First-principles data

HfTi3Mn2 (P4/mmm) by PET-OMat-S (machine-learned potential) => shear modulus (Hill average) 36.58 GPa, Young's modulus (Hill average) 99.93 GPa, elastic constant C11 231.1 GPa, elastic constant C12 83.32 GPa, elastic constant C13 83.36 GPa, elastic constant C33 168.9 GPa
WCrN$_{2}$(11$\bar{2}$0) slab (R3m), 8.5 Å thick by r²SCAN+rVV10 (remark: not the ground state; doubtful: it includes the strain energy of another functional's geometry) => surface energy 2.4 J/m²
Ga2TeSe (P63mc), sheet, 1 layer by rev-vdW-DF2 => hole mass (harmonic mean over directions) 0.190 m_e
AlScY$_{2}$O$_{6}$ (R$\bar{3}$), Ti dopant on a Sc site, 1/4 substitution by r²SCAN => net spin moment of the cell 1 μB, largest spin moment on one atom 0.807 μB
V$_{2}$Te$_{3}$, atomically thin sheet by PBEsol => work function 4.6 eV
Al$_{2}$ZnPtCa (I4mm) by SevenNet-l3i5 (machine-learned potential) => formation energy -0.7 eV per atom
Cr$_{3}$W (Fm$\bar{3}$m) by WC+SOC => density of states within about 0.2 eV of the Fermi level 0.668 states/eV per atom
IrScY (Pnma) by HISS => computed band gap 0.0 eV
VUC$_{2}$(100) slab (Pnma), 5.5 Å thick by PBEsol+SOC (remark: doubtful: differences from other cells or methods may come from unequal k-meshes, smearings or other settings) => largest spin moment on one atom 1.127 μB
BiCu$_{3}$S$_{4}$ (I$\bar{4}$2m), neutral vacancy on the Bi sublattice, 32-atom supercell by r²SCAN => density of states within about 0.4 eV of the Fermi level 0.697 states/eV per atom
In$_{2}$NiY$_{6}$ (P$\bar{6}$2m), neutral interstitial Y, 27-atom supercell, elemental reference states by HSE06 (remark: doubtful: it includes the strain energy of another functional's geometry) => formation energy 2.1 eV
ZnTi$_{3}$N (P6$_{3}$/mmc) by PBEsol (remark: without LO-TO splitting) => highest zone-center phonon frequency 823 cm⁻¹
NiLaAs$_{2}$(100) slab (P4/nmm), 4.0 Å thick by PBEsol+DMFT => largest lasting moment of a d shell in the paramagnet 0.052 μB, largest instantaneous moment of a d shell 0.997 μB, mass enhancement of the quasiparticles 1.166
aragonite (CaCO$_{3}$) by HISS => computed band gap 7.3 eV
La$_{2}$MgGeO$_{6}$ (R$\bar{3}$), Te dopant on a Mg site, 1/4 substitution by r²SCAN => computed widest gap near the Fermi level 2.061 eV, computed gap between filled and empty levels 2.061 eV
NiPt$_{3}$(100) slab (I4/mmm), 3.8 Å thick by MEAM (force field) => surface energy 2.1 J/m²
Bi$_{4}$Mg$_{2}$CaBa (Imma) by r²SCAN => formation energy -0.7 eV per atom
Pt$_{2}$IrS$_{6}$ (C2/m), atomically thin sheet, layer number N = 1 by rev-vdW-DF2 => work function 5.9 eV
Au9Ga2Bi (P6/mmm), Zn substituting for Ga, 1 in 6 by vdW-DF3-opt2 (remark: doubtful: it includes the strain energy of another functional's geometry) => substitution energy 0.0 eV
InCoIrHf(110) slab (F$\bar{4}$3m), 6.7 Å thick by PBEsol+DMFT => computed band gap 0.0 eV
Ca2Al2Se5 (P-3m1) by PBEsol0 => computed widest gap near the Fermi level 2.350 eV, computed gap between filled and empty levels 2.350 eV
Ni$_{2}$Pd$_{2}$PtFe$_{5}$ (P4mm) by v2-sregTM => density of states within about 0.4 eV of the Fermi level 0.752 states/eV per atom, spin polarisation near the Fermi level -58.16 %, largest spin moment on one atom 2.976 μB
Sb$_{2}$SeTe$_{2}$ (P$\bar{1}$), atomically thin sheet, layer number N = 1 by r²SCAN+D3(BJ) => mean distance to the nearest neighbour 2.921 Å, height between the outermost atoms 7.422 Å, lattice constant a 4.178 Å, lattice constant b 11.06 Å
Al$_{4}$Ni$_{2}$CoIr (I4mm) by PBEsol => formation energy -0.7 eV per atom